DFT results

Q: What does r2SCAN give for an O atom (bonded to 3 In; to 4 In without the defect; 2.21 Å from the defect) at an O vacancy (charge +2; the missing O was bonded to 2 In and 1 Ga; nearest metals In at 2.3 Å, Ga at 2.4 Å, In at 2.4 Å, In at 2.7 Å and Ga at 3.5 Å) in a-InGaZnO (In:Ga:Zn = 2:1:1) (remark: not checked against measurements; a learned potential made the glass; includes a lasting rearrangement of the glass; without the cell's charged background, about 0.2 eV higher per unit of positive charge; with the core hole its sign may differ)?
A: The initial-state O 1s core-level binding energy shift relative to the O average in the defect-free film is -0.03 eV and the initial-state O 1s core-level binding energy shift relative to the same atom in the defect-free structure is -0.32 eV.

Task: estimate the r2SCAN result for an O atom (bonded to 1 In, 1 Ga and 1 Zn; 2.78 Å from the defect) at interstitial H (charge -1; as a hydroxyl; nearest metals Zn at 2.4 Å, Ga at 2.5 Å, In at 2.6 Å, In at 2.7 Å and In at 2.8 Å) in amorphous In-Ga-Zn oxide (In:Ga:Zn = 5:1:3) (remark: not checked against measurements; a learned potential made the glass; metals trap two of the electrons, and in HSE06 such forms are almost never as stable as charge +1; without the cell's charged background, about 0.2 eV higher per unit of positive charge; with the core hole its sign may differ).
Answer: initial-state O 1s core-level binding energy shift relative to the O average in the defect-free film 0.02 eV and initial-state O 1s core-level binding energy shift relative to the same atom in the defect-free structure 0.15 eV

Task: estimate the r2SCAN result for an O atom (neighbours Ga at 1.88 Å (which has 4 O), In at 2.06 Å (6 O), In at 2.10 Å (5 O)) in amorphous In-Ga mixed oxide with a molar In-to-Ga ratio of 3:1 (no defects, quench #4) (remark: not checked against measurements; a learned potential made the glass).
Answer: initial-state O 1s core-level binding energy shift relative to the O average in the defect-free film 0.34 eV

Q: What does r2SCAN give for an O atom (bonded to 4 In; 2.29 Å from the defect) at an O vacancy (charge +2; the missing O was bonded to 4 In; nearest metals In at 1.8 Å, In at 2.2 Å, In at 2.2 Å, In at 2.8 Å and In at 3.6 Å) in a-InGaZnO (In:Ga:Zn = 5:1:6) (remark: not checked against measurements; a learned potential made the glass; includes a lasting rearrangement of the glass; without the cell's charged background, about 0.2 eV higher per unit of positive charge; with the core hole its sign may differ)?
A: The initial-state O 1s core-level binding energy shift relative to the O average in the defect-free film is 0.24 eV and the initial-state O 1s core-level binding energy shift relative to the same atom in the defect-free structure is 0.21 eV.

Task: estimate the r2SCAN result for an O atom (bonded to 2 Ga and 1 Zn; 3.58 Å from the defect) at interstitial H (charge -1; as H on metal; nearest metals Ga at 1.5 Å, Zn at 2.2 Å, Zn at 2.3 Å, Zn at 2.9 Å and Zn at 3.4 Å) in amorphous Ga-Zn mixed oxide with a molar Ga-to-Zn ratio of 1:2 (remark: not checked against measurements; a learned potential made the glass; usually not the lowest form at this charge; without the cell's charged background, about 0.2 eV higher per unit of positive charge; with the core hole its sign may differ).
Answer: initial-state O 1s core-level binding energy shift relative to the O average in the defect-free film 0.04 eV and initial-state O 1s core-level binding energy shift relative to the same atom in the defect-free structure -0.26 eV

Task: estimate the r2SCAN result for an O atom (neighbours Ga at 1.81 Å (which has 4 O), Zn at 1.92 Å (4 O), In at 2.12 Å (5 O); 3.58 Å from the defect) at an O vacancy holding one H (charge -1; as H on metal; the missing O was bonded to 2 In and 1 Ga; nearest metals Ga at 1.8 Å, In at 2.2 Å, Zn at 2.7 Å, Ga at 3.0 Å and In at 3.2 Å) in low-density a-InGaZnO4 (ρ = 4.75 g/cm³) (remark: not checked against measurements; a learned potential made the glass; it may ionize in a larger cell; metals trap two of the electrons, and in HSE06 such forms are almost never as stable as charge +1; without the cell's charged background, about 0.2 eV higher per unit of positive charge; with the core hole its sign may differ).
Answer: initial-state O 1s core-level binding energy shift relative to the O average in the defect-free film -0.32 eV and initial-state O 1s core-level binding energy shift relative to the same atom in the defect-free structure -0.61 eV

Q: What does r2SCAN give for an O atom (bonded to 4 Zn; to 1 In and 3 Zn without the defect; 2.23 Å from the defect) at interstitial H (charge -1; as a hydroxyl; nearest metals Zn at 2.4 Å, Zn at 2.5 Å, Zn at 2.5 Å, Zn at 2.5 Å and Zn at 2.6 Å) in amorphous In-Zn mixed oxide with a molar In-to-Zn ratio of 1:5 (remark: not checked against measurements; a learned potential made the glass; it may ionize in a larger cell; metals trap two of the electrons, and in HSE06 such forms are almost never as stable as charge +1; without the cell's charged background, about 0.2 eV higher per unit of positive charge; with the core hole its sign may differ)?
A: The initial-state O 1s core-level binding energy shift relative to the O average in the defect-free film is -0.22 eV and the initial-state O 1s core-level binding energy shift relative to the same atom in the defect-free structure is 0.01 eV.

Q: What does r2SCAN give for an O atom (bonded to 4 In; 2.77 Å from the defect) at interstitial H (charge -1; as H on metal; nearest metals In at 1.8 Å, In at 2.1 Å, In at 2.8 Å, In at 2.8 Å and In at 2.8 Å) in a-InGaZnO (In:Ga:Zn = 10:1:1) (remark: not checked against measurements; a learned potential made the glass; usually not the lowest form at this charge; without the cell's charged background, about 0.2 eV higher per unit of positive charge; with the core hole its sign may differ)?
A: The initial-state O 1s core-level binding energy shift relative to the O average in the defect-free film is -0.08 eV and the initial-state O 1s core-level binding energy shift relative to the same atom in the defect-free structure is 0.06 eV.

Q: What does r2SCAN give for an O atom (bonded to 1 Ga and 3 Zn; 3.55 Å from the defect) at an O vacancy (charge +2; the missing O was bonded to 1 In and 3 Zn; nearest metals Zn at 2.2 Å, In at 2.4 Å, Zn at 2.8 Å, Ga at 3.0 Å and Zn at 3.0 Å) in a-InGaZnO (In:Ga:Zn = 1:3:6) (remark: not checked against measurements; a learned potential made the glass; without the cell's charged background, about 0.2 eV higher per unit of positive charge; with the core hole its sign may differ)?
A: The initial-state O 1s core-level binding energy shift relative to the O average in the defect-free film is 0.58 eV and the initial-state O 1s core-level binding energy shift relative to the same atom in the defect-free structure is 0.34 eV.

Q: What does r2SCAN give for an O atom (bonded to 4 In; 2.63 Å from the defect) at an O vacancy (charge +2; the missing O was bonded to 3 In and 1 Zn; nearest metals Zn at 2.1 Å, In at 2.4 Å, In at 2.7 Å, In at 2.8 Å and Ga at 3.2 Å) in a-InGaZnO (In:Ga:Zn = 4:1:1) (remark: not checked against measurements; a learned potential made the glass; includes a lasting rearrangement of the glass; without the cell's charged background, about 0.2 eV higher per unit of positive charge; with the core hole its sign may differ)?
A: The initial-state O 1s core-level binding energy shift relative to the O average in the defect-free film is 0.18 eV and the initial-state O 1s core-level binding energy shift relative to the same atom in the defect-free structure is 0.14 eV.

Task: estimate the r2SCAN result for an O atom (bonded to 3 In and 1 Zn; 2.89 Å from the defect) at interstitial H (charge -1; as H on metal; nearest metals In at 1.9 Å, In at 2.1 Å, In at 3.6 Å, In at 3.7 Å and In at 3.8 Å) in amorphous In-Zn oxide (In:Zn = 2:1) (remark: not checked against measurements; a learned potential made the glass; usually not the lowest form at this charge; without the cell's charged background, about 0.2 eV higher per unit of positive charge; with the core hole its sign may differ).
Answer: initial-state O 1s core-level binding energy shift relative to the O average in the defect-free film 0.22 eV and initial-state O 1s core-level binding energy shift relative to the same atom in the defect-free structure -0.02 eV

Q: What does r2SCAN give for an O atom (bonded to 1 In and 2 Ga; 3.59 Å from the defect) at an O vacancy (charge +2; the missing O was bonded to 1 In and 2 Ga; nearest metals Ga at 2.0 Å, In at 2.4 Å, Ga at 2.6 Å, Zn at 2.6 Å and In at 3.2 Å) in a-InGaZnO (In:Ga:Zn = 1:2:1) (remark: not checked against measurements; a learned potential made the glass; includes a lasting rearrangement of the glass; without the cell's charged background, about 0.2 eV higher per unit of positive charge; with the core hole its sign may differ)?
A: The initial-state O 1s core-level binding energy shift relative to the O average in the defect-free film is 0.51 eV and the initial-state O 1s core-level binding energy shift relative to the same atom in the defect-free structure is 0.30 eV.

Q: What does r2SCAN give for an O atom (bonded to 1 In, 1 Ga and 1 Zn; 2.73 Å from the defect) at interstitial H (charge -1; as H on metal; nearest metals Ga at 1.6 Å, Ga at 2.4 Å, In at 2.4 Å, Zn at 2.5 Å and Zn at 3.2 Å) in a-InGaZnO (In:Ga:Zn = 1:1:2) (remark: not checked against measurements; a learned potential made the glass; usually not the lowest form at this charge; without the cell's charged background, about 0.2 eV higher per unit of positive charge; with the core hole its sign may differ)?
A: The initial-state O 1s core-level binding energy shift relative to the O average in the defect-free film is -0.56 eV and the initial-state O 1s core-level binding energy shift relative to the same atom in the defect-free structure is 0.14 eV.

Task: estimate the r2SCAN result for an O atom (bonded to 2 In and 2 Ga; 3.77 Å from the defect) at interstitial H (charge -1; as H on metal; nearest metals Zn at 1.6 Å, Ga at 1.9 Å, Zn at 2.3 Å, Ga at 2.8 Å and Ga at 3.0 Å) in a-InGaZnO (In:Ga:Zn = 2:3:1) (remark: not checked against measurements; a learned potential made the glass; usually not the lowest form at this charge; without the cell's charged background, about 0.2 eV higher per unit of positive charge; with the core hole its sign may differ).
Answer: initial-state O 1s core-level binding energy shift relative to the O average in the defect-free film 0.26 eV and initial-state O 1s core-level binding energy shift relative to the same atom in the defect-free structure -0.38 eV

Task: estimate the r2SCAN result for an O atom (bonded to 1 Ga and 3 Zn; 3.17 Å from the defect) at interstitial H (charge -1; as H on metal; nearest metals Zn at 1.7 Å, In at 2.0 Å, Zn at 2.4 Å, Zn at 3.1 Å and Ga at 3.3 Å) in a-InGaZnO (In:Ga:Zn = 1:1:4) (remark: not checked against measurements; a learned potential made the glass; usually not the lowest form at this charge; without the cell's charged background, about 0.2 eV higher per unit of positive charge; with the core hole its sign may differ).
Answer: initial-state O 1s core-level binding energy shift relative to the O average in the defect-free film 0.93 eV and initial-state O 1s core-level binding energy shift relative to the same atom in the defect-free structure 0.09 eV

Task: estimate the r2SCAN result for an O atom (bonded to 2 In and 1 Ga; 3.55 Å from the defect) at interstitial H (charge -1; as H on metal; nearest metals In at 1.8 Å, In at 2.2 Å, Ga at 2.9 Å, In at 3.0 Å and Zn at 3.7 Å) in a-InGaZnO (In:Ga:Zn = 3:1:1) (remark: not checked against measurements; a learned potential made the glass; usually not the lowest form at this charge; includes a lasting rearrangement of the glass; without the cell's charged background, about 0.2 eV higher per unit of positive charge; with the core hole its sign may differ).
Answer: initial-state O 1s core-level binding energy shift relative to the O average in the defect-free film 0.01 eV and initial-state O 1s core-level binding energy shift relative to the same atom in the defect-free structure -0.15 eV

Q: What does r2SCAN give for an O atom (bonded to 2 In and 2 Zn; 2.79 Å from the defect) at interstitial H (charge +1; as a hydroxyl; nearest metals Zn at 2.3 Å, Zn at 2.5 Å, In at 2.7 Å, Zn at 2.7 Å and In at 2.9 Å) in amorphous In-Zn mixed oxide with a molar In-to-Zn ratio of 1:1 (remark: not checked against measurements; a learned potential made the glass; includes a lasting rearrangement of the glass; without the cell's charged background, about 0.2 eV higher per unit of positive charge; with the core hole its sign may differ)?
A: The initial-state O 1s core-level binding energy shift relative to the O average in the defect-free film is -0.11 eV and the initial-state O 1s core-level binding energy shift relative to the same atom in the defect-free structure is 0.03 eV.

Task: estimate the r2SCAN result for an O atom (bonded to 4 In; 3.34 Å from the defect) at an O vacancy holding one H (charge +1; as H on metal; the missing O was bonded to 2 In and 2 Zn; nearest metals Zn at 1.8 Å, Zn at 1.9 Å, In at 2.0 Å, In at 2.6 Å and In at 3.7 Å) in a-InGaZnO (In:Ga:Zn = 4:2:3) (remark: not checked against measurements; a learned potential made the glass; without the cell's charged background, about 0.2 eV higher per unit of positive charge; with the core hole its sign may differ).
Answer: initial-state O 1s core-level binding energy shift relative to the O average in the defect-free film 0.42 eV and initial-state O 1s core-level binding energy shift relative to the same atom in the defect-free structure 0.01 eV

Task: estimate the r2SCAN result for an O atom (bonded to 2 In and 1 Zn; 3.93 Å from the defect) at an O vacancy (charge 0; the missing O was bonded to 1 In and 3 Zn; nearest metals Zn at 1.6 Å, Zn at 1.8 Å, In at 1.9 Å, Zn at 3.1 Å and Zn at 3.2 Å) in amorphous In-Zn mixed oxide with a molar In-to-Zn ratio of 1:3 (remark: not checked against measurements; a learned potential made the glass; it may ionize in a larger cell; with the core hole its sign may differ).
Answer: initial-state O 1s core-level binding energy shift relative to the O average in the defect-free film -0.54 eV and initial-state O 1s core-level binding energy shift relative to the same atom in the defect-free structure -0.23 eV

Task: estimate the r2SCAN result for an O atom (bonded to 2 In, 1 Ga and 1 Zn; 2.75 Å from the defect) at an O vacancy (charge 0; the missing O was bonded to 1 In and 2 Ga; nearest metals Ga at 1.6 Å, Ga at 1.6 Å, In at 2.7 Å, Ga at 3.2 Å and Zn at 3.3 Å) in a-InGaZnO (In:Ga:Zn = 2:1:2) (remark: not checked against measurements; a learned potential made the glass; with the core hole its sign may differ).
Answer: initial-state O 1s core-level binding energy shift relative to the O average in the defect-free film 0.55 eV and initial-state O 1s core-level binding energy shift relative to the same atom in the defect-free structure -0.03 eV